DFT results

## Zn₁₂Mg₃CaTe₁₆ [I-4m2]
HSEsol results
calculated E_gap with SO coupling: 2.01 eV
theoretical density: 5.13 g/cm3
energy relative to competing phases: 46 meV atom⁻¹

## ordered Ga₀.₈₇₅Al₀.₁₂₅P [F-43m]
hybrid DFT (HSE06) results
calculated E_gap with SO coupling: 2.22 eV

## Zn26SnO27 [F-43m]
hybrid DFT (HSE06) results
calculated E_gap with SO coupling: 1.11 eV
theoretical density: 5.70 g/cm3
energy relative to competing phases: 41 meV atom⁻¹

## CdCa₇Ge₁₆O₄₀ [Cm]
r2SCANh results
calculated E_gap with SO coupling: 4.64 eV
theoretical density: 5.30 g/cm3
energy relative to competing phases: 1 meV atom⁻¹

## K₁₆Na₁₆TiO₄₈Te₁₅ [P3]
hybrid DFT (HSE06) results
calculated E_gap with SO coupling: 4.28 eV

## MnZr24W7N48 [Cm]
hybrid DFT (HSE06) results
calculated E_gap with SO coupling: 1.35 eV

## ZrTe₇S₈O₃₂ [P1]
hybrid DFT (HSE06) results
calculated E_gap with SO coupling: 4.15 eV
theoretical density: 3.89 g/cm3
energy relative to competing phases: 121 meV atom⁻¹

## ZrAg₄₀Si₇O₃₂ [Cm]
r2SCANh results
calculated E_gap with SO coupling: 1.52 eV
theoretical density: 7.45 g/cm3
energy relative to competing phases: 27 meV atom⁻¹

## Ag₃CuIr₄S₈O₃₂ [C2/m]
hybrid DFT (HSE06) results
calculated E_gap with SO coupling: 3.13 eV
theoretical density: 5.02 g/cm3
energy relative to competing phases: 23 meV atom⁻¹

## Be₁₆Hg₁₆OTe₃₁ [C2]
HSEsol results
calculated E_gap with SO coupling: 1.52 eV
theoretical density: 7.04 g/cm3
energy relative to competing phases: 63 meV atom⁻¹

## ordered CdIn₀.₁₂₅Al₀.₈₇₅SbTe [P1]
HSEsol results
calculated E_gap with SO coupling: 1.42 eV
theoretical density: 5.29 g/cm3
energy relative to competing phases: 15 meV atom⁻¹

## InLu₂₃Sr₁₂O₄₈ [Cm]
hybrid DFT (HSE06) results
calculated E_gap with SO coupling: 4.74 eV